{"compound": "HfSi2 (hafnium disilicide)", "space_group": "Cmcm, no. 63", "system": "decohesion between adjacent (110) planes, C49 structure, axes c < a < b, cut between atomic planes 0.70 Å apart, with Si outermost on both sides", "method": "r2SCAN", "remark": "not checked against measurements; r2SCAN probably overstates the clean faces' magnetism; may depend on the slab's thickness; the slab may have begun to change phase, so it may depend on the thickness", "work of cleavage into two relaxed (1×1) surfaces [J/m²]": 3.77}
{"compound": "Si (silicon)", "space_group": "P63/mmc, no. 194", "system": "decohesion between adjacent (10-10) planes, hexagonal-diamond structure, d = 2.21 Å between the planes either side of the cut", "method": "HSE06 on r2SCAN geometries", "remark": "not checked against measurements", "work of cleavage into two relaxed (1×1) surfaces [J/m²]": 2.69}
{"compound": "Cu (copper)", "space_group": "Fm-3m, no. 225", "system": "(111) cleavage with Ru replacing Cu atoms at the fracture plane, Ru coverage of the plane 18.09 atoms nm⁻² or 1 per primitive 1×1 cell, no net cell charge, cleavage through a 2.06 Å interlayer gap", "method": "r2SCAN", "remark": "not checked against measurements", "relaxed work of separation W_sep (both surfaces combined) [J/m²]": 3.66}
{"compound": "Ru", "space_group": "P63/mmc", "system": "cleavage through a sheet of Ge on Ru sites in the (0001) plane, 3.95 Ge per nm² or 1 per 4 primitive cells of the plane, neutral cell, cut between atomic planes 2.13 Å apart", "method": "r2SCAN+rVV10 on r2SCAN geometries", "remark": "not checked against measurements; r2SCAN probably overstates the clean faces' magnetism", "relaxed work of separation W_sep (both surfaces combined) [J/m²]": 5.54}
{"compound": "MoP", "space_group": "P-6m2", "system": "cleavage on the (11-20) plane, WC-type structure, cut between atomic planes 1.62 Å apart, with Mo and P outermost on both sides, reconstructed in a cell of 3.18 × 11.21 Å", "method": "PBEsol on rescaled r2SCAN geometries", "remark": "not checked against measurements; may be of another magnetic state; may depend on the slab's thickness", "relaxed cleavage energy (sum over both faces, most stable structure found in r2SCAN) [J/m²]": 5.20}
{"compound": "NbC", "space_group": "Fm-3m", "system": "cleavage on the (111) plane, cut between atomic planes 1.29 Å apart, with C outermost on one side and Nb on the other", "method": "PBEsol on rescaled r2SCAN geometries", "remark": "not checked against measurements; may be of another magnetic state; may depend on the slab's thickness", "work of cleavage into two relaxed (1×1) surfaces [J/m²]": 8.94}
{"compound": "BP (boron phosphide)", "space_group": "F-43m, no. 216", "system": "decohesion between adjacent (110) planes, cleaved between atomic layers 1.60 Å apart, each surface terminated by both B and P", "method": "r2SCAN", "remark": "not checked against measurements", "work of cleavage into two relaxed (1×1) surfaces [J/m²]": 4.16, "unrelaxed cleavage energy (total for both faces) [J/m²]": 6.02, "critical cleavage stress σc for rigid separation [GPa]": 45.7, "critical opening δc at peak cohesive stress [Å]": 0.6, "rigid decohesion energy per bond crossing the cleavage plane [eV]": 2.73}
{"compound": "MoSe2 (molybdenum diselenide)", "space_group": "P63/mmc, no. 194", "system": "decohesion between adjacent (0001) planes, polytype: 2H, plane spacing at the cut: 3.24 Å, termination: Se on each face", "method": "r2SCAN+rVV10", "remark": "not checked against measurements", "work of cleavage into two relaxed (1×1) surfaces [J/m²]": 0.373, "unrelaxed cleavage energy (total for both faces) [J/m²]": 0.373, "critical cleavage stress σc for rigid separation [GPa]": 1.70, "critical opening δc at peak cohesive stress [Å]": 0.67}
{"compound": "Rh2Si", "space_group": "Pnma, no. 62", "system": "decohesion between adjacent (001) planes, Co2Si-type, b < a < c, cleaved between atomic layers 0.80 Å apart, both faces Rh-terminated", "method": "r2SCAN+rVV10 on r2SCAN geometries", "remark": "not checked against measurements; r2SCAN probably overstates the clean faces' magnetism", "work of cleavage into two relaxed (1×1) surfaces [J/m²]": 5.23, "unrelaxed cleavage energy (total for both faces) [J/m²]": 5.49, "maximum traction under rigid separation (estimated at the r2SCAN peak-traction opening) [GPa]": 30.9}
{"compound": "CoAl (cobalt aluminide)", "space_group": "Pm-3m, no. 221", "system": "decohesion between adjacent (111) planes, 3.99 Å × 6.91 Å simulation cell, separated along a stepped cut", "method": "RPBE on rescaled r2SCAN geometries", "remark": "not checked against measurements", "relaxed cleavage energy (sum over both faces, most stable structure found in r2SCAN) [J/m²]": 4.77}
{"compound": "Ir (iridium)", "space_group": "Fm-3m, no. 225", "system": "(111) cleavage with Mn replacing Ir atoms at the fracture plane, Mn areal density 3.91 nm⁻², i.e. 1 per 4 in-plane primitive cells, uncharged cell, interlayer spacing 2.22 Å at the cut", "method": "RPBE on rescaled r2SCAN geometries", "remark": "not checked against measurements", "relaxed work of separation W_sep (both surfaces combined) [J/m²]": 4.18}
{"compound": "TaN (tantalum nitride)", "space_group": "P-62m, no. 189", "system": "decohesion between adjacent (0001) planes, ε phase, asymmetric cut through a single atomic plane shared between the sides, N outermost on one face, Ta with N on the opposite face", "method": "RPBE on rescaled r2SCAN geometries", "remark": "not checked against measurements; may be of another magnetic state", "work of cleavage into two relaxed (1×1) surfaces [J/m²]": 5.44}